First-principles data

## Co3AuSb12 (space group R-3), neutral Co-on-Sb antisite (next to 1 Au, 1 Co and 2 Sb), 32-atom cell
r2SCAN+rVV10 results
density of states within about 0.4 eV of the Fermi energy: 0.305 states/eV per atom
spin polarization near E_F: 8.69 %
net magnetic moment of the simulation cell (spin only): 3.149 μB
maximum site-projected spin moment: 2.120 μB

## In2GaTe2Se (space group I4mm), (100) surface, 6.3 Å film
HISS results
vacuum work function: 4.68 eV

## (10-10)-oriented trigonal intermetallic Pd2AgSn2 surface (space group P-3m1), 3.9 Å thick
MS-B86bl results
remark: doubtful: it includes the strain energy of another functional's geometry
specific surface energy: 1.18 J m-2

## L12 TiCo3 (space group Pm-3m), Nb substituting for Ti, 1 in 8
DFT (r2SCAN) results
remark: doubtful
density of states within about 0.4 eV of the Fermi energy: 0.759 states/eV per atom
spin polarization near E_F: -86.68 %
net magnetic moment of the simulation cell (spin only): 22.1 μB
maximum site-projected spin moment: 1.337 μB

## (110)-oriented monoclinic intermetallic Sr3Au4Cu2 surface (space group C2/m), 8.3 Å thick
HSE12s results
remark: doubtful: it includes the strain energy of another functional's geometry
specific surface energy: 0.72 J m-2

## ZrSe2 (space group P4/nmm), Bi substituting for Se (8-fold site), 1 in 16
DFT (LDA) results
remark: doubtful: it includes the strain energy of another functional's geometry
substitution energy: 2.39 eV

## monoclinic Ge7Si2C3 (space group Cm), neutral silicon on the germanium site (site 4 of 7), 36-site supercell
DFT (r2SCAN) results
average nearest-neighbor outward relaxation at the defect site: -0.077 Å
greatest distance moved by any host atom: 0.087 Å

## monoclinic ordered Sc2S0.5Se2.5 (space group C2/m), phosphorus substitutional on selenium (site 1 of 3), site fraction 1/15
BEEF-vdW results
density of states within about 0.4 eV of the Fermi energy: 0.210 states/eV per atom

## monoclinic intermetallic Ca3Ga4Al2 (space group C2/m), neutral calcium vacancy (12-fold site), 27-site supercell
DFT-PBEsol results
density of states within about 0.4 eV of the Fermi energy: 0.380 states/eV per atom

## Au6AgSn8 (space group R-3)
DFT-PBEsol results
lowest zone-center optical phonon frequency (negative if imaginary): 18.95 1/cm

## orthorhombic intermetallic Hf5NbPd4Al6 (space group Amm2)
DFT-PBEsol results
volume per atom: 17.7 A^3/atom

## sodium chromium oxide (Na3CrO4), (100) slab, ~10 Å thick, indexed on the ordered crystal's axes
DFT-PBEsol results
net magnetic moment μ: 0.12 μB/atom

## Li3AgCd2Ge2Se6Te2 (space group P1)
WC results
remark: doubtful: it includes the strain energy of another functional's geometry
Li2CdGeSe3Te–Ag2CdGeSe3Te mixing energy (Cm endmembers as reference): -0.473 meV atom⁻¹

## Pd2AuCu2 (space group C2/m), (001) surface, 4.3 Å film
DFT-PBEsol results
specific surface energy: 1.97 J m-2

## orthorhombic intermetallic Ba4Au3Al (space group Pmm2), neutral barium vacancy (site 4 of 4), 32-atom host supercell, chemical potentials taken from the elemental phases
DFT (r2SCAN) results
ΔE_f: 1.66 eV

## ReTe2 (space group P-1), sheet, 2 layers
HSE12 results
ionization potential: 5.01 eV

## intermetallic Zr2ZnAl, (100) slab, film thickness ca. 11 Å, Miller indices {110} in the underlying tetragonal lattice, Ga substitution at the outermost Al positions
AM05 results
vacuum work function: 3.19 eV

## orthorhombic LaYbSe2S (space group Cmc2_1)
HSEsol results
remark: 4f levels left out
calculated VBM–CBM gap: 1.23 eV

## tetragonal intermetallic WMo6 (space group I4/mmm)
PET-MAD-S 1.6 (machine-learned potential) results
volume per atom: 15.8 A^3/atom

## (010)-oriented monoclinic Ge2Sb2SeTe4 surface (space group Cm), 5.9 Å thick
r2SCAN+rVV10 results
remark: doubtful: it includes the strain energy of another functional's geometry
specific surface energy: 0.21 J m-2

## Li3TaO4 (space group C2/m), neutral Ta vacancy, 48-atom cell, from the pure elements
DFT (r2SCAN) results
ΔE_f: 17.09 eV

## In4N2PAs (space group P-42m), Si substituting for P, 1 in 4
DFT (LDA) results
remark: doubtful: it includes the strain energy of another functional's geometry
substitution energy: 1.54 eV

## zinc telluride (ZnTe), germanium substitutional on tellurium, site fraction 1/16
PBEsol+D3(BJ) results
remark: doubtful: the moment doesn't fit the electron count, so bands are partly filled on this k-mesh
net magnetic moment of the simulation cell (spin only): 0.889 μB
maximum site-projected spin moment: 0.085 μB

## LaH2Cl, neutral chlorine vacancy in a sheet, 72-site supercell
DFT (r2SCAN) results
net magnetic moment of the simulation cell (spin only): 1 μB
maximum site-projected spin moment: 0.056 μB

## orthorhombic ordered Mg0.5Zn0.5GaAlO4 (space group Imm2), neutral interstitial hydrogen, 28-atom host supercell, chemical potentials taken from the elemental phases
hybrid DFT (HSE06) results
ΔE_f: 3.12 eV

## (010)-oriented monoclinic Hg3Se2Te surface (space group Cc), 20.0 Å thick
DFT (r2SCAN) results
specific surface energy: 0.16 J m-2

## (10-10)-oriented hexagonal intermetallic Ca2Mg3Ag surface (space group P6_3/mmc), 15.8 Å thick
hybrid DFT (HSE06) results
vacuum work function: 3.15 eV

## LaYFe2CSi2 (space group Cm)
DFT (r2SCAN) results
volume per atom: 16.5 A^3/atom

## monoclinic ordered Sr1.5Ca0.5GeS4 (space group C2)
DFT-PBEsol results
electron effective mass: 0.58 m₀

## FeRh2Al8 (space group Immm), (001) surface, 5.3 Å film
DFT-PBEsol results
remark: not the ground state
specific surface energy: 1.84 J m-2

## orthorhombic NaLi2Ba3SbBi2 (space group Amm2)
BEEF-vdW results
enthalpy of formation: -0.82 eV per atom

## orthorhombic molybdenum phosphide (MoP2) (space group Cmc2_1), selenium substitutional on molybdenum, site fraction 1/12
HISS results
density of states within about 0.4 eV of the Fermi energy: 0.101 states/eV per atom